DFT results

1. Sc5GaAl4 [P4/mmm]: r2SCAN states at the Fermi level per eV per atom of its element (Sc 3d) 0.58, states at the Fermi level per eV per atom of its element (Ga 4s) 0.040, states at the Fermi level per eV per atom of its element (Ga 4p) 0.12, states at the Fermi level per eV per atom of its element (Al 3p) 0.11
2. SrPb2IrO6 [P21/c]: r2SCAN states at the Fermi level per eV per atom of its element (Sr 4d) 0.006, states at the Fermi level per eV per atom of its element (Pb 6s) 0.010, states at the Fermi level per eV per atom of its element (Pb 6p) 0.016, states at the Fermi level per eV per atom of its element (Ir 5d) 0.18, states at the Fermi level per eV per atom of its element (O 2p) 0.028
3. Hf2BSb [P63/mmc]: r2SCAN states at the Fermi level per eV per atom of its element (Hf 5d) 0.61, states at the Fermi level per eV per atom of its element (B 2p) 0.11, states at the Fermi level per eV per atom of its element (Sb 5s) 0.010, states at the Fermi level per eV per atom of its element (Sb 5p) 0.42
4. Fe4PtAl5 [P4/mmm]: r2SCAN states at the Fermi level per eV per atom of its element (Fe 3d) 0.80, states at the Fermi level per eV per atom of its element (Pt 5d) 0.25, states at the Fermi level per eV per atom of its element (Al 3p) 0.13
5. NbMnCoIr [Pmmm]: r2SCAN states at the Fermi level per eV per atom of its element (Nb 4d) 0.78, states at the Fermi level per eV per atom of its element (Mn 3d) 0.24, states at the Fermi level per eV per atom of its element (Co 3d) 0.18, states at the Fermi level per eV per atom of its element (Ir 5d) 0.32
6. Lu3PtAl3Si2 [P-62m]: r2SCAN states at the Fermi level per eV per atom of its element (Lu 5d) 0.50, states at the Fermi level per eV per atom of its element (Lu 4f) 0.003, states at the Fermi level per eV per atom of its element (Pt 5d) 0.27, states at the Fermi level per eV per atom of its element (Al 3p) 0.23, states at the Fermi level per eV per atom of its element (Si 3p) 0.15
7. PrRu4Sb12 [Im-3]: r2SCAN states at the Fermi level per eV per atom of its element (Pr 5d) 0.18, states at the Fermi level per eV per atom of its element (Ru 4d) 0.53, states at the Fermi level per eV per atom of its element (Sb 5s) 0.012, states at the Fermi level per eV per atom of its element (Sb 5p) 0.46
8. Ag2BiMnS4 [Pmn21]: r2SCAN states at the Fermi level per eV per atom of its element (Ag 4d) 0.14, states at the Fermi level per eV per atom of its element (Bi 6s) 0.061, states at the Fermi level per eV per atom of its element (Bi 6p) 0.047, states at the Fermi level per eV per atom of its element (Mn 3d) 0.41, states at the Fermi level per eV per atom of its element (S 3p) 0.37
9. Ba6NiAu3 [P21/c]: r2SCAN states at the Fermi level per eV per atom of its element (Ba 5d) 0.66, states at the Fermi level per eV per atom of its element (Ni 3d) 0.15, states at the Fermi level per eV per atom of its element (Au 5d) 0.025
10. PtBi2Te [R-3m]: r2SCAN+rVV10 states at the Fermi level per eV per atom of its element (Pt 5d) 0.22, states at the Fermi level per eV per atom of its element (Bi 6s) 0.030, states at the Fermi level per eV per atom of its element (Bi 6p) 0.52, states at the Fermi level per eV per atom of its element (Te 5s) 0.030, states at the Fermi level per eV per atom of its element (Te 5p) 0.45
11. FeCo2Ir [Fm-3m]: r2SCAN states at the Fermi level per eV per atom of its element (Fe 3d) 0.89, states at the Fermi level per eV per atom of its element (Co 3d) 0.59, states at the Fermi level per eV per atom of its element (Ir 5d) 0.85
12. BiCrTe2 [R-3m]: r2SCAN+rVV10 states at the Fermi level per eV per atom of its element (Bi 6s) 0.015, states at the Fermi level per eV per atom of its element (Bi 6p) 0.55, states at the Fermi level per eV per atom of its element (Cr 3d) 0.10, states at the Fermi level per eV per atom of its element (Te 5s) 0.004, states at the Fermi level per eV per atom of its element (Te 5p) 0.21
13. BaZn2Al2 [I4/mmm]: r2SCAN states at the Fermi level per eV per atom of its element (Ba 5d) 0.61, states at the Fermi level per eV per atom of its element (Zn 3d) 0.011, states at the Fermi level per eV per atom of its element (Al 3p) 0.41
14. Sr6Ga2Bi [Immm]: r2SCAN states at the Fermi level per eV per atom of its element (Sr 4d) 0.38, states at the Fermi level per eV per atom of its element (Ga 4s) 0.022, states at the Fermi level per eV per atom of its element (Ga 4p) 0.64, states at the Fermi level per eV per atom of its element (Bi 6s) 0.013, states at the Fermi level per eV per atom of its element (Bi 6p) 0.19
15. ZrNiGe2 [P4/nmm]: r2SCAN states at the Fermi level per eV per atom of its element (Zr 4d) 0.86, states at the Fermi level per eV per atom of its element (Ni 3d) 0.64, states at the Fermi level per eV per atom of its element (Ge 4s) 0.021, states at the Fermi level per eV per atom of its element (Ge 4p) 0.26
16. Y6CoBi2 [P-62m]: r2SCAN+rVV10 states at the Fermi level per eV per atom of its element (Y 4d) 0.64, states at the Fermi level per eV per atom of its element (Co 3d) 0.30, states at the Fermi level per eV per atom of its element (Bi 6s) 0.009, states at the Fermi level per eV per atom of its element (Bi 6p) 0.064
17. La6CoAu2N [P21/c]: r2SCAN states at the Fermi level per eV per atom of its element (La 5d) 1.06, states at the Fermi level per eV per atom of its element (La 4f) 0.10, states at the Fermi level per eV per atom of its element (Co 3d) 0.47, states at the Fermi level per eV per atom of its element (Au 5d) 0.067, states at the Fermi level per eV per atom of its element (N 2p) 0.12
18. V4FeRu [P4/mmm]: r2SCAN states at the Fermi level per eV per atom of its element (V 3d) 0.82, states at the Fermi level per eV per atom of its element (Fe 3d) 0.27, states at the Fermi level per eV per atom of its element (Ru 4d) 0.30
19. Cu4GaP10 [R3m]: r2SCAN states at the Fermi level per eV per atom of its element (Cu 3d) 0.28, states at the Fermi level per eV per atom of its element (Ga 4s) 0.011, states at the Fermi level per eV per atom of its element (Ga 4p) 0.045, states at the Fermi level per eV per atom of its element (P 3p) 0.27
20. Y8AsP3S4 [R-3m]: r2SCAN states at the Fermi level per eV per atom of its element (Y 4d) 0.52, states at the Fermi level per eV per atom of its element (As 4s) 0.002, states at the Fermi level per eV per atom of its element (As 4p) 0.088, states at the Fermi level per eV per atom of its element (P 3p) 0.073, states at the Fermi level per eV per atom of its element (S 3p) 0.072
21. MoNi2Pd [Pmmm]: r2SCAN states at the Fermi level per eV per atom of its element (Mo 4d) 1.29, states at the Fermi level per eV per atom of its element (Ni 3d) 0.72, states at the Fermi level per eV per atom of its element (Pd 4d) 0.34
22. Y2ZnIn3 [Pmm2]: r2SCAN states at the Fermi level per eV per atom of its element (Y 4d) 0.87, states at the Fermi level per eV per atom of its element (Zn 3d) 0.011, states at the Fermi level per eV per atom of its element (In 5s) 0.014, states at the Fermi level per eV per atom of its element (In 5p) 0.21
23. Zn2InGa6 [P4/mmm]: r2SCAN states at the Fermi level per eV per atom of its element (Zn 3d) 0.011, states at the Fermi level per eV per atom of its element (In 5s) 0.12, states at the Fermi level per eV per atom of its element (In 5p) 0.42, states at the Fermi level per eV per atom of its element (Ga 4s) 0.12, states at the Fermi level per eV per atom of its element (Ga 4p) 0.29
24. La2Pt2In [Cmmm]: r2SCAN states at the Fermi level per eV per atom of its element (La 5d) 0.80, states at the Fermi level per eV per atom of its element (La 4f) 0.078, states at the Fermi level per eV per atom of its element (Pt 5d) 0.14, states at the Fermi level per eV per atom of its element (In 5s) 0.027, states at the Fermi level per eV per atom of its element (In 5p) 0.57
25. NbWB2 [Amm2]: r2SCAN states at the Fermi level per eV per atom of its element (Nb 4d) 0.62, states at the Fermi level per eV per atom of its element (W 5d) 0.59, states at the Fermi level per eV per atom of its element (B 2p) 0.091
26. Hf2MnNi9 [P4/mmm]: r2SCAN states at the Fermi level per eV per atom of its element (Hf 5d) 0.19, states at the Fermi level per eV per atom of its element (Mn 3d) 0.25, states at the Fermi level per eV per atom of its element (Ni 3d) 0.37
27. RbScAu2Sb2 [P-3m1]: r2SCAN+rVV10 states at the Fermi level per eV per atom of its element (Sc 3d) 0.72, states at the Fermi level per eV per atom of its element (Au 5d) 0.059, states at the Fermi level per eV per atom of its element (Sb 5s) 0.011, states at the Fermi level per eV per atom of its element (Sb 5p) 0.21
28. HfZn5 [P-62m]: r2SCAN states at the Fermi level per eV per atom of its element (Hf 5d) 1.33, states at the Fermi level per eV per atom of its element (Zn 3d) 0.010
29. La2SeS [Pmmn]: r2SCAN+rVV10 states at the Fermi level per eV per atom of its element (La 5d) 0.83, states at the Fermi level per eV per atom of its element (La 4f) 0.21, states at the Fermi level per eV per atom of its element (Se 4p) 0.067, states at the Fermi level per eV per atom of its element (S 3p) 0.063
30. TiTa5Sn2 [P-4m2]: r2SCAN states at the Fermi level per eV per atom of its element (Ti 3d) 1.48, states at the Fermi level per eV per atom of its element (Ta 5d) 1.21, states at the Fermi level per eV per atom of its element (Sn 5s) 0.024, states at the Fermi level per eV per atom of its element (Sn 5p) 0.21
31. CrVSe3 [R-3]: r2SCAN states at the Fermi level per eV per atom of its element (Cr 3d) 0.059, states at the Fermi level per eV per atom of its element (V 3d) 0.54, states at the Fermi level per eV per atom of its element (Se 4p) 0.079
32. SrPd2Al9 [P6/mmm]: r2SCAN states at the Fermi level per eV per atom of its element (Sr 4d) 0.40, states at the Fermi level per eV per atom of its element (Pd 4d) 0.17, states at the Fermi level per eV per atom of its element (Al 3p) 0.19